Simulation summary

| Crystal | Space group | System | Theory | Remark | Result |
|---|---|---|---|---|---|
| amorphous indium-gallium oxide (1:1 In:Ga) | - | In atom (bonded to 5 O and 1 H; to 6 O without the defect; 2.28 Å from the defect) at an O vacancy holding one H (charge +1; as H on metal; the missing O was bonded to 2 In and 1 Ga; nearest metals Ga at 1.7 Å, In at 2.2 Å, In at 2.3 Å, In at 3.6 Å and In at 3.7 Å) | LAK on r2SCAN geometries | such values missed their lab check, which had only other elements; a learned potential made the glass | ¹¹⁵In NQCC (C_Q) -274 MHz |
| rhodium (111) surface, bare before adsorption, with 16.1 × 10¹⁴ F atoms/cm² adsorbed | - | reaction 1/2 F2(g) → F(surface), cell area 0.75 nm² | rev-vdW-DF2//r2SCAN+rVV10 | r2SCAN+rVV10 missed its lab check; a rebuilt layer, which a real surface needn't reach; r2SCAN+rVV10's magnetism here may be an artefact | average ΔE of reaction over the coverage range from zero to the present coverage -2.18 eV; ΔEr averaged over the coverage interval starting at 12.1 nm⁻² and ending at this coverage -1.79 eV |
| NiSi2 | Fm-3m | Rh migration by the vacancy mechanism, on Ni's site, paired with a vacancy of Ni | PBEsol on r2SCAN geometries | not checked against measurements; an upper bound; activation energies built on it missed their lab check | 3D migration barrier 3.80 eV; energy of the highest solute–vacancy exchange transition state above the lowest-energy solute–vacancy pair 3.55 eV |
| Ta2NiSe7 | #12 | r2SCAN cell and atomic positions, with c > a > b | LAK + Boltzmann transport with a constant mean free path | not checked against measurements; without dispersion, so weakly bound layers or chains may lie too far apart; its Fermi surface is small, so slight doping could change this greatly | three-axis average of the transverse orbital MR at a field-mean free path product of 100 T nm 3.4 %; three-axis average of the transverse orbital MR at a field-mean free path product of 1000 T nm 94 %; ordinary (orbital) longitudinal magnetoresistance averaged over three axes at a field–mean-free-path product of 100 T nm 1.6 %; ordinary (orbital) longitudinal magnetoresistance averaged over three axes at a field–mean-free-path product of 1000 T nm 22 % |
| hydroxylated bixbyite In2O3(111) with 3.4×10¹⁴ cm⁻² bridging OH groups | - | reaction O-H* + AlCl3 → O-AlCl2* + HCl (first ligand exchange), surface supercell of 1.78 nm² | transition-state theory on rev-vdW-DF2//r2SCAN+rVV10 | r2SCAN+rVV10 missed its lab check on barriers; the products lie above the transition state; the saddle may be that of another motion | log10 of the rate coefficient in s⁻¹ for crossing the barrier out of the adsorbed state at 100 °C -1.2; log10 of the rate coefficient in s⁻¹ for crossing the barrier out of the adsorbed state at 200 °C 1.9; log10 of the rate coefficient in s⁻¹ for crossing the barrier out of the adsorbed state at 300 °C 3.8; log10 of the rate coefficient in s⁻¹ for crossing the barrier out of the adsorbed state at 400 °C 5.2 |
| a-SiO2 terminated by OH at an areal density of 4.1 nm⁻² | - | band of the O-H stretch of hydrogen-bonded OH bonded to Si (one mode per cell) at the reacting site before the step O-H* + O-Ru(EtCp)* → (O)2Ru* + EtCpH (earlier: Ru(EtCp)(dmpd) binds at O-H and loses dmpd as Hdmpd; dmpd = 2,4-dimethylpentadienyl), simulation cell of 1.5 nm² | DFT (PBEsol) | not checked against measurements; one small patch, and a learned potential made the glass | infrared band strength per cell for out-of-plane polarisation 34 km/mol |
| Al3Ir | P63/mmc | free-standing 3.1 nm thick (0001) film, 24 atomic layers, both faces Al-terminated and cut 1.32 Å above the next Al/Ir layer, 300 K, current along [1-100] | RPBE on rescaled r2SCAN geometries | not checked against measurements | width-normalized ballistic conductance at ΔEF = -0.2 eV 12.3 G₀/nm; width-normalized ballistic conductance at ΔEF = -0.1 eV 12.3 G₀/nm; width-normalized ballistic conductance at ΔEF = +0.1 eV 12.0 G₀/nm; width-normalized ballistic conductance at ΔEF = +0.2 eV 11.8 G₀/nm |
| clean cubic TaN(100) in a distorted geometry | - | S atom (in OS; bonded to O, and to Ta of the surface) of reacted SOCl2 (split into OS (on Ta) and 2 × Cl (on Ta)), coverage = 0.65/nm2 | r2SCAN+rVV10 | the thin slab distorts; the surface is metastable, as it has a lower form; other products may be lower | S-O bond distance 1.68 Å; S–Ta bond length to the surface 2.44 Å; vertical distance above the highest heavy atom of the adsorbate-free surface 1.8 Å |
| CH3CHO adsorbed on Al/Cu-terminated η2-CuAl(001) (axes b < c < a) | - | - | rev-vdW-DF2 | this method missed its lab check on binding energies | harmonic ΔG_ads at 200 °C, 10 Pa -0.60 eV; harmonic ΔG_ads at 300 °C, 10 Pa -0.33 eV; harmonic ΔG_ads at 400 °C, 10 Pa -0.07 eV |
| Si–O bond cleavage in Si(OH)F2-OSiH3 (a cluster model of SiO2) by H3PO4 in aqueous solution | - | 1 extra explicit H2O, 1 M etchant, associative mechanism | DLPNO-CCSD(T)/CBS//B3LYP-D4 plus ωB97M-V/SMD solvation | this method missed its lab check | G(reactant complex) − G(separated reactants) at 25 °C 20.6 kJ/mol; ΔG for forming the first intermediate, an adduct, from the separate reactants at 25 °C 37.0 kJ/mol; G_rel of intermediate 2 (adduct, 25 °C, reference: reactants at infinite separation) 58.8 kJ/mol; Gibbs free energy of TS3 (Si-O bond cleavage) relative to the separated reactants at 25 °C 59.3 kJ/mol; free energy of the product complex with respect to the isolated reactants at 25 °C 37.4 kJ/mol |
| GeSe in non-crystalline form | - | reaction Ge-Ge + NH3 → Ge-NH2 + H-Ge of one molecule with one Ge-Ge bond, for a typical Ge–Ge bond of 2.64 Å, with 2 Se and 1 Ge neighbors on the attacked atom and 2 Se and 2 Ge on the leaving atom, whose other bonds make angles of 109°, 111° and 131° with this bond | PBE0-D3(BJ) on r2SCAN+rVV10 geometries | not checked against measurements; a learned potential made the glass; includes a lasting rearrangement of the glass | energy of the pre-reaction complex relative to the gas-phase molecule and the bare glass 0.47 eV |
| 4H-SiC | P63mc | F on C's site next to P on C's site, 4H polytype, charge +1, spin 1/2, on the quasi-cubic site of C and the quasi-cubic site of C, about C1 symmetry, nucleus: Si with 4 C at 1.87 to 1.90 Å, 2.98 Å from the atom with the most spin | PBEsol on HSE06 geometries | - | ∫(ρ↑ − ρ↓) dV over the atom's Voronoi cell 0.017 electrons |
| monolayer H-MoTe2 on a polar monolayer of α-In2Se3 | - | 2×2 on √3×√3 cells, rotated by 30°, the polar layer strained to fit, the polar layer's dipole towards H-MoTe2, which lies on its fourfold side | optB86b-vdW | not checked against measurements | electrostatic potential offset of the upper vacuum from the lower vacuum 1.246 V |
| AbA–BcB–AbA–CaC–AbA–BcB-stacked 6-layer MoS2 slab | - | stacking written from the bottom layer up, anion sites capitalized | rev-vdW-DF2 | not checked against measurements; this method probably binds layers somewhat too strongly | interlayer binding energy per van der Waals gap 22.66 meV/Å^2 |
| OH on pristine cubic (zinc-blende) ZnS(110) | - | molecular adsorption, coverage 0.82 nm⁻² | rev-vdW-DF2//r2SCAN+rVV10 | the same calculation in r2SCAN+rVV10 missed its lab check; the gap nearly closes, so it's sensitive to the cell and method | E_ads (negative for stable adsorption) -1.53 eV |
| nucleophilic cleavage by F⁻ of the Si–N bond in the SiF3-NHSi(OH)3 cluster model of Si3N4 in aqueous media | - | microsolvated by 3 extra waters, 1 mol/L etchant, associative route | ωB97M-V/SMD//B3LYP-D4 | this method missed its lab check; ωB97M-V's Si-N barriers are far below those from measured etch rates | gas-phase ΔEel part of the activation Gibbs energy at 25 °C 24.2 kJ/mol; continuum solvation contribution to the Gibbs energy of activation at 25 °C 23.9 kJ/mol; ΔZPE‡ at 25 °C -5.4 kJ/mol; thermal enthalpy part of the Gibbs energy barrier at 25 °C -7.5 kJ/mol; −TΔS contribution to ΔG‡ at 25 °C 16.2 kJ/mol |
| MoBr4(ads) on O-precovered Mo(110) with an O areal density of 10.7 × 10^14 cm⁻² | - | A = 1.12 nm² | rev-vdW-DF2 | a bond is so stretched that an adsorbate may be little more than its pieces; the layer rearranges into a higher form than its reference, and a lower one may exist; it may split as it lands; the layer has a lower arrangement that the search missed | net charge of the adsorbed species by Bader analysis -0.37 e; ΔΦ (after minus before adsorption) -0.09 eV; largest harmonic frequency of the adsorbed species 293 1/cm |
| product complex (PC) for the ligand exchange GaH2F(g) + AlH3(g) → GaH3(g) + AlH2F(g) | - | singlet spin state | PBE0-D3(BJ)//ωB97X-D3(BJ) | not checked against measurements | H − H(separated reactants) at 298 K -206.8 kJ/mol |
| bare p(2×2)-reconstructed Si0.5Ge0.5(100) surface with buckled dimers | - | one impact of a neutral 50 eV Ar atom, incident at 30° from the normal, on a line that passes 1.60 Å from Ge 1.5 Å below the top and 0.75 Å from Ge 2.9 Å below the top, slab at 0 K, depths below the host's highest atom, negative above it | r2SCAN molecular dynamics | one trajectory, not a mean | E_kin of the projectile at 26.8 fs 32.75 eV; E_kin of the projectile at 31.3 fs 16.55 eV; E_kin of the projectile at 49 fs 16.82 eV; E_kin of the projectile at 72 fs 13.60 eV; E_kin of the projectile at 103.2 fs 15.10 eV; E_kin of the projectile at 125.8 fs 15.61 eV |
| amorphous multicomponent oxide with In, Ga and Zn cations in a mole ratio of 3:1:1 | - | O atom (neighbours Ga at 1.87 Å (which has 4 O), In at 2.18 Å (5 O), In at 2.26 Å (3 O), In at 2.34 Å (6 O); 2.45 Å from the defect) at an O vacancy (charge 0; the missing O was bonded to 2 In and 1 Ga; nearest metals In at 1.4 Å, Ga at 1.8 Å, In at 2.9 Å, In at 3.3 Å and Zn at 3.5 Å), convolved with a 1 eV broadening function, energies calibrated on the observed peak of ZnO | r2SCAN with half a core hole | such values missed their lab check; a learned potential made the glass; includes a lasting rearrangement of the glass | E_peak (O K-edge XAS, peak 5 of 5) 546.1 eV |
| MoSSe/MoSSe bilayer (AbA BcB, bottom layer S-Mo-Se, top layer Se-Mo-S, both read upward) | - | +4% equibiaxial strain, bottom-up stacking notation, uppercase anions | r2SCAN+rVV10 | not checked against measurements | electron transfer from the bottom layer to the top layer 1.55 ×10¹² cm⁻² |
| diamond-cubic germanium | - | P_Ge–C_Ge center, total magnetic moment 0 μB for q = +1 and 1 μB for q = 0 | DFT (r2SCAN) | a lower electronic state was found; the pair isn't bound at some charges; from an extrapolated curve; such values missed their lab check | Franck–Condon relaxation energy in charge state 0 after a vertical transition from charge state +1 0.46 eV |
| InSb (space group F-43m) doped with 4.5×10²⁰ cm⁻³ Sn occupying 3.12% of the In sublattice | - | periodically arranged neutral impurities, cell dimensions from r2SCAN+rVV10 for the undoped crystal, no spin-orbit interaction | LAK on r2SCAN geometries | the same calculation in HSE06 missed its lab check; the sampled k-points may miss some valleys | optical effective mass of the conduction electrons 0.173 m₀; intraband plasma frequency 1.89 eV |
| gaseous Al(EtCp)Me2 | - | name: (ethylcyclopentadienyl)dimethylaluminium | G0W0@ωB97X-D3(BJ)//ωB97X-D3(BJ) | not checked against measurements | binding energy of the occupied level numbered 2 from the HOMO, degenerate sets counted once 9.2 eV; binding energy of the occupied level numbered 3 from the HOMO, degenerate sets counted once 10.0 eV; binding energy of the occupied level numbered 4 from the HOMO, degenerate sets counted once 11.0 eV; binding energy of the occupied level numbered 5 from the HOMO, degenerate sets counted once 12.4 eV; binding energy of the occupied level numbered 6 from the HOMO, degenerate sets counted once 12.9 eV; binding energy of the occupied level numbered 7 from the HOMO, degenerate sets counted once 13.2 eV |
| periclase (magnesium oxide) | - | point defect Cd_Mg, charge +1, spin 1/2, about D2h symmetry, nucleus: Cd with 6 O at 2.14 to 2.22 Å, part of the defect, 2.14 Å from the atom with the most spin | hybrid DFT (HSE06) | the isotropic part lacks core polarization | cadmium-111 principal hyperfine constant smallest in magnitude 421 MHz; principal component of the ¹¹¹Cd A tensor intermediate in absolute value 489 MHz; principal component of the ¹¹¹Cd A tensor largest in absolute value 638 MHz |
| an Al vacancy near the interface of SiO2 on the polar faces of Al0.25Ga0.75N | - | 3.1 Å into the Al0.25Ga0.75N from interface 1, the metal face, (0001), of Al0.25Ga0.75N against SiO2, at a site bonded to 4 N | DFT (r2SCAN) | one site in one model; shallow levels aren't counted; the defect moves or rebonds away from this site; includes a wider rearrangement of the stack | most stable defect charge state with the Fermi energy at the valence-band maximum of Al0.25Ga0.75N 3 e; lowest-energy charge state with the Fermi level at the Al0.25Ga0.75N CBM -3 e |
| elementary step Ru(CO)3* → Ru(CO)2* + CO* on RuAl(110) with mixed Al/Ru termination | - | - | r2SCAN+rVV10//rev-vdW-DF2 | this method puts whole depositions too far uphill; the slab's lower magnetic state isn't used | ΔE of reaction with adsorbates at infinite separation -0.16 eV |
| ligand-exchange equilibrium [ReO3(OH)(H2O)] + C4H6O6 ⇌ [ReO3(C4H5O6)(H2O)] + H2O in water | - | ligand, in any protonation state: L-tartrate | ωB97M-V/C-PCM//B3LYP-D4 with no outer waters | not checked against measurements, and ωB97M-V/SMD's mean absolute error on binding constants is 9.3 log units | log10 equilibrium constant (25 °C) -1.4 |
| β-Ga2O3 | C2/m | Ir on Ga's site, charge +1, spin 1/2, on the Ga site with 6 O at a mean 2.00 Å, about Cs symmetry, nucleus: Ga with 6 O at 1.92 to 2.10 Å, 3.1 Å from the atom with the most spin, mean of 2 alike | hybrid DFT (HSE06) | the isotropic part lacks core polarization | principal value of A(⁶⁹Ga) closest to zero -8.39 MHz; ⁶⁹Ga principal hyperfine coupling constant (second largest in magnitude) -9.57 MHz; ⁶⁹Ga principal hyperfine coupling constant (largest in magnitude) -9.73 MHz |
| a free-standing (101) film of 6 cation layers cut from polar orthorhombic (Pca21) HfO2 | - | polar axis c, with 1 × (OH⁻ added on the positive face and H⁺ added on the negative face) per 36 Å² cell | HSE06 on r2SCAN+rVV10 geometries | not checked against measurements; the bare film is only metastable | ΔE_rxn per pair of charges added to the faces (clean-slab reference, H2O consumed, exothermic if negative) -3.076 eV |
| Al(C2H5)2Cp adsorbed on Al-terminated D023-ZrAl3(110) | - | - | rev-vdW-DF2 | this method missed its lab check on binding energies; some starts fell apart, so it may be short-lived | harmonic ΔG_ads at 200 °C, 10 Pa 0.02 eV; harmonic ΔG_ads at 300 °C, 10 Pa 0.32 eV; harmonic ΔG_ads at 400 °C, 10 Pa 0.62 eV |
| Cu replacing Si at the coincidence heterointerface of the tetragonal polymorph of WSi2, (110) face, and the Ti-terminated (111) face of TiN | - | substitutional at the Si site under greatest compression, 0.71 nm² per solute, 4:9 supercell matching, rotation 0.2°, in-plane strain in TiN of 1.2% and 0.4% | DFT (r2SCAN) | not checked against measurements; an idealized interface, with no sites tried inside the TiN | E_seg vs. substitutional solute in bulk WSi2 (E_seg < 0: segregation favored) 0.01 eV |